Computed values

When Sc4NiAu3 [P4/mmm] is calculated with DFT-r2SCAN, the electron occupation of the 3d subshell per scandium atom is 1.9, the Sc 3d-band center vs. EF (occupied states) is -2.34 eV, the electron occupation of the 3d subshell per nickel atom is 8.9, the Ni 3d-band center vs. EF (occupied states) is -1.98 eV, the electron occupation of the 5d subshell per gold atom is 9.6 and the Au 5d-band center vs. EF (occupied states) is -5.26 eV. We ran DFT-r2SCAN on Ti3PdO [Pm-3m] and found that its electron occupation of the 3d subshell per titanium atom is 2.8, its Ti 3d-band center vs. EF (occupied states) is -1.80 eV, its electron occupation of the 4d subshell per palladium atom is 9.2, its Pd 4d-band center vs. EF (occupied states) is -3.61 eV, its electron occupation of the 2p subshell per oxygen atom is 4.9 and its O 2p-band center vs. EF (occupied states) is -8.10 eV. We ran DFT-r2SCAN on TiCoNiSn [F-43m] and found that its electron occupation of the 3d subshell per titanium atom is 3.0, its Ti 3d-band center vs. EF (occupied states) is -2.54 eV, its electron occupation of the 3d subshell per cobalt atom is 7.9, its Co 3d-band center vs. EF (occupied states) is -2.69 eV, its electron occupation of the 3d subshell per nickel atom is 8.9 and its Ni 3d-band center vs. EF (occupied states) is -2.47 eV. We ran DFT-r2SCAN on Na2CdSn [P63/mmc] and found that its electron occupation of the 4d subshell per cadmium atom is 10, its Cd 4d-band center vs. EF (occupied states) is -9.36 eV, its electron occupation of the 5s subshell per tin atom is 1.7, its Sn 5s-band center vs. EF (occupied states) is -7.27 eV, its electron occupation of the 5p subshell per tin atom is 4.1 and its Sn 5p-band center vs. EF (occupied states) is -1.94 eV. When Ag2Zn4Ga [C2/m] is calculated with DFT-r2SCAN, the electron occupation of the 4p subshell per gallium atom is 3.4 and the Ga 4p-band center vs. EF (occupied states) is -3.93 eV. We ran r²SCAN+rVV10 on C3H10Cl2N2 [P2_1/c] and found that its electron occupation of the 2p subshell per carbon atom is 3.0, its mean energy of the filled carbon 2p states measured from the valence band edge is -5.23 eV, its electron occupation of the 1s subshell per hydrogen atom is 0.6, its mean energy of the filled hydrogen 1s states measured from the valence band edge is -5.47 eV, its electron occupation of the 2p subshell per nitrogen atom is 3.0 and its mean energy of the filled nitrogen 2p states measured from the valence band edge is -5.11 eV. When YPd12B4 [Im-3] is calculated with DFT-r2SCAN, the electron occupation of the 4d subshell per yttrium atom is 1.9, the Y 4d-band center vs. EF (occupied states) is -3.19 eV, the electron occupation of the 4d subshell per palladium atom is 9.2, the Pd 4d-band center vs. EF (occupied states) is -3.03 eV, the electron occupation of the 2p subshell per boron atom is 2.3 and the B 2p-band center vs. EF (occupied states) is -4.55 eV. We ran r²SCAN+rVV10 on CaAgBiTe3 [P2_1/m] and found that its electron occupation of the 4d subshell per silver atom is 9.9, its mean energy of the filled silver 4d states measured from the valence band edge is -4.22 eV, its electron occupation of the 6s subshell per bismuth atom is 2.0, its mean energy of the filled bismuth 6s states measured from the valence band edge is -10.90 eV, its electron occupation of the 6p subshell per bismuth atom is 2.5 and its electron occupation of the 5s subshell per tellurium atom is 1.9. When C10H11F4N3O6 [C2] is calculated with r²SCAN+rVV10, the electron occupation of the 2p subshell per carbon atom is 2.3, the mean energy of the filled carbon 2p states measured from the valence band edge is -5.68 eV, the electron occupation of the 1s subshell per hydrogen atom is 0.6, the mean energy of the filled hydrogen 1s states measured from the valence band edge is -6.69 eV, the electron occupation of the 2p subshell per oxygen atom is 4.7 and the mean energy of the filled oxygen 2p states measured from the valence band edge is -2.97 eV. We ran DFT-r2SCAN on Cr2OSe [P21/m] and found that its electron occupation of the 3d subshell per chromium atom is 4.6, its mean energy of the filled chromium 3d states measured from the valence band edge is -1.89 eV, its electron occupation of the 2p subshell per oxygen atom is 5.1, its mean energy of the filled oxygen 2p states measured from the valence band edge is -5.47 eV, its electron occupation of the 4p subshell per selenium atom is 4.8 and its mean energy of the filled selenium 4p states measured from the valence band edge is -4.08 eV. When C7H6CuMo2N4O7 [P-1] is calculated with r²SCAN+rVV10, the electron occupation of the 2p subshell per oxygen atom is 4.8, the mean energy of the filled oxygen 2p states measured from the valence band edge is -2.61 eV, the electron occupation of the 2p subshell per nitrogen atom is 3.2, the mean energy of the filled nitrogen 2p states measured from the valence band edge is -5.28 eV, the electron occupation of the 1s subshell per hydrogen atom is 0.6 and the mean energy of the filled hydrogen 1s states measured from the valence band edge is -6.70 eV. We ran DFT-r2SCAN on RbK3P2O7 [C222_1] and found that its electron occupation of the 2p subshell per oxygen atom is 5.1 and its mean energy of the filled oxygen 2p states measured from the valence band edge is -2.26 eV. We ran DFT-r2SCAN on Zr2Rh5Sn [Pbam] and found that its electron occupation of the 5p subshell per tin atom is 2.8 and its Sn 5p-band center vs. EF (occupied states) is -3.87 eV. We ran DFT-r2SCAN on TiRh8Sn2 [Immm] and found that its electron occupation of the 3d subshell per titanium atom is 2.7, its Ti 3d-band center vs. EF (occupied states) is -2.50 eV, its electron occupation of the 4d subshell per rhodium atom is 8.3, its Rh 4d-band center vs. EF (occupied states) is -2.62 eV, its electron occupation of the 5s subshell per tin atom is 1.4 and its Sn 5s-band center vs. EF (occupied states) is -7.96 eV. When RhAuSn4 [P4/mmm] is calculated with DFT-r2SCAN, the electron occupation of the 5p subshell per tin atom is 2.5 and the Sn 5p-band center vs. EF (occupied states) is -3.80 eV. We ran DFT-r2SCAN on Ca2Pt4ZnSb3 [P-4m2] and found that its electron occupation of the 5p subshell per antimony atom is 3.8 and its Sb 5p-band center vs. EF (occupied states) is -4.15 eV. We ran DFT-r2SCAN on FeNiGe [P6_3/mmc] and found that its electron occupation of the 4p subshell per germanium atom is 3.3 and its Ge 4p-band center vs. EF (occupied states) is -4.60 eV. We ran r²SCAN+rVV10 on C18H20N2S2 [P-1] and found that its electron occupation of the 2p subshell per carbon atom is 2.9, its mean energy of the filled carbon 2p states measured from the valence band edge is -5.22 eV, its electron occupation of the 1s subshell per hydrogen atom is 0.7, its mean energy of the filled hydrogen 1s states measured from the valence band edge is -5.90 eV, its electron occupation of the 2p subshell per nitrogen atom is 3.5 and its mean energy of the filled nitrogen 2p states measured from the valence band edge is -3.27 eV. When BiP2O7 [P21] is calculated with DFT-r2SCAN, the electron occupation of the 6s subshell per bismuth atom is 1.6, the Bi 6s-band center vs. EF (occupied states) is -8.46 eV, the electron occupation of the 6p subshell per bismuth atom is 1.1, the Bi 6p-band center vs. EF (occupied states) is -5.92 eV, the electron occupation of the 3p subshell per phosphorus atom is 1.1 and the P 3p-band center vs. EF (occupied states) is -5.94 eV. When CuCd(AsO4)(OH) [Pnma] is calculated with r²SCAN+U, the electron occupation of the 4s subshell per arsenic atom is 0.5, the mean energy of the filled arsenic 4s states measured from the valence band edge is -8.86 eV, the electron occupation of the 4p subshell per arsenic atom is 1.2, the mean energy of the filled arsenic 4p states measured from the valence band edge is -4.95 eV, the electron occupation of the 2p subshell per oxygen atom is 5.1 and the mean energy of the filled oxygen 2p states measured from the valence band edge is -3.07 eV. We ran DFT-r2SCAN on SrCaSn [Pnma] and found that its electron occupation of the 5s subshell per tin atom is 1.7, its mean energy of the filled tin 5s states measured from the valence band edge is -6.52 eV, its electron occupation of the 5p subshell per tin atom is 4.5 and its mean energy of the filled tin 5p states measured from the valence band edge is -1.03 eV. When Hf4NiRh [I422] is calculated with DFT-r2SCAN, the electron occupation of the 5d subshell per hafnium atom is 3.0, the Hf 5d-band center vs. EF (occupied states) is -1.79 eV, the electron occupation of the 3d subshell per nickel atom is 8.8, the Ni 3d-band center vs. EF (occupied states) is -2.27 eV, the electron occupation of the 4d subshell per rhodium atom is 8.3 and the Rh 4d-band center vs. EF (occupied states) is -3.38 eV. We ran DFT-r2SCAN on La8InAl2 [Immm] and found that its electron occupation of the 5p subshell per indium atom is 2.1, its In 5p-band center vs. EF (occupied states) is -1.46 eV, its electron occupation of the 3p subshell per aluminum atom is 2.0 and its Al 3p-band center vs. EF (occupied states) is -1.43 eV. When AcMg3Bi3 [R-3] is calculated with r²SCAN+rVV10, the electron occupation of the 6d subshell per actinium atom is 2.0, the electron occupation of the 5f subshell per actinium atom is 0.4, the mean energy of the filled actinium 5f states measured from the valence band edge is -2.34 eV, the electron occupation of the 6s subshell per bismuth atom is 1.7, the mean energy of the filled bismuth 6s states measured from the valence band edge is -10.37 eV and the electron occupation of the 6p subshell per bismuth atom is 4.4. When melilite-type Y2Be2GeO7 is calculated with DFT-r2SCAN, the electron occupation of the 2p subshell per oxygen atom is 5.0 and the mean energy of the filled oxygen 2p states measured from the valence band edge is -2.07 eV. We ran DFT-r2SCAN on BaCaAu [P21/c] and found that its electron occupation of the 5p subshell per barium atom is 6.0, its Ba 5p-band center vs. EF (occupied states) is -14.50 eV, its electron occupation of the 5d subshell per gold atom is 9.9 and its Au 5d-band center vs. EF (occupied states) is -4.86 eV. We ran r²SCAN+rVV10 on CsRbPb2Sb2 [P3m1] and found that its electron occupation of the 6p subshell per lead atom is 2.5, its mean energy of the filled lead 6p states measured from the valence band edge is -2.30 eV, its electron occupation of the 5s subshell per antimony atom is 1.7, its mean energy of the filled antimony 5s states measured from the valence band edge is -8.75 eV, its electron occupation of the 5p subshell per antimony atom is 3.7 and its mean energy of the filled antimony 5p states measured from the valence band edge is -1.91 eV. When ZrCr3Ge2 [P6_3/mmc] is calculated with DFT-r2SCAN, the electron occupation of the 4d subshell per zirconium atom is 3.1, the Zr 4d-band center vs. EF (occupied states) is -2.60 eV, the electron occupation of the 3d subshell per chromium atom is 5.1, the Cr 3d-band center vs. EF (occupied states) is -2.48 eV, the electron occupation of the 4s subshell per germanium atom is 1.4 and the Ge 4s-band center vs. EF (occupied states) is -9.68 eV. When LaPd2As2 [P4/nmm] is calculated with DFT-r2SCAN, the electron occupation of the 4s subshell per arsenic atom is 1.6, the As 4s-band center vs. EF (occupied states) is -11.49 eV, the electron occupation of the 4p subshell per arsenic atom is 3.6 and the As 4p-band center vs. EF (occupied states) is -3.82 eV. When LaPd2Ga3 [P6/mmm] is calculated with DFT-r2SCAN, the electron occupation of the 5d subshell per lanthanum atom is 2.1, the La 5d-band center vs. EF (occupied states) is -2.39 eV, the electron occupation of the 4f subshell per lanthanum atom is 0.2, the La 4f-band center vs. EF (occupied states) is -2.01 eV, the electron occupation of the 4d subshell per palladium atom is 9.2 and the Pd 4d-band center vs. EF (occupied states) is -3.38 eV. When C2H2ClN3 [Pca2_1] is calculated with r²SCAN+rVV10, the electron occupation of the 2p subshell per carbon atom is 2.3, the mean energy of the filled carbon 2p states measured from the valence band edge is -4.92 eV, the electron occupation of the 1s subshell per hydrogen atom is 0.6, the mean energy of the filled hydrogen 1s states measured from the valence band edge is -7.03 eV, the electron occupation of the 2p subshell per nitrogen atom is 3.5 and the mean energy of the filled nitrogen 2p states measured from the valence band edge is -4.05 eV. We ran DFT-r2SCAN on Ce2CdN2Te2 [P4_2/nmc] and found that its electron occupation of the 5d subshell per cerium atom is 1.8, its mean energy of the filled cerium 5d states measured from the valence band edge is -3.02 eV, its electron occupation of the 4f subshell per cerium atom is 1.0, its mean energy of the filled cerium 4f states measured from the valence band edge is -1.55 eV, its electron occupation of the 4d subshell per cadmium atom is 10 and its mean energy of the filled cadmium 4d states measured from the valence band edge is -8.78 eV.